Simulation summary

At the r2SCAN+rVV10 level, cubic MoCaSrBaO<sub>6</sub> (No. 216) shows a ΔE<sub>f</sub> of -2.98 eV/atom.
According to r2SCAN, tetragonal AlSr<sub>3</sub>SbO<sub>7</sub> (No. 107) has a ΔE<sub>f</sub> of -2.77 eV/atom.
According to r2SCAN+rVV10, trigonal FeAcN<sub>2</sub> (No. 152) has a ΔE<sub>f</sub> of -0.99 eV/atom.
Experiment gives Cd (α) a formation enthalpy of -0.14 kcal/mol (298 K, relative to γ-Cd). According to r2SCAN, hcp Cd (spin-restricted) has a ΔE<sub>f</sub> of 0.00 eV/atom.
At the r2SCAN level, orthorhombic Au<sub>2</sub>CaP<sub>4</sub> (No. 70) shows a ΔE<sub>f</sub> of -0.44 eV/atom.
At the rev-vdW-DF2 level, trigonal Sb<sub>2</sub>Se (No. 164) shows a ΔE<sub>f</sub> of -0.14 eV/atom.
At the r2SCANh level, triclinic Zn<sub>16</sub>Si<sub>8</sub>O<sub>31</sub>Se (No. 1) shows a ΔE<sub>f</sub> of -2.21 eV/atom.
At the r2SCAN level, orthorhombic Nb<sub>2</sub>LiO<sub>5</sub> (No. 63) shows a ΔE<sub>f</sub> of -2.75 eV/atom.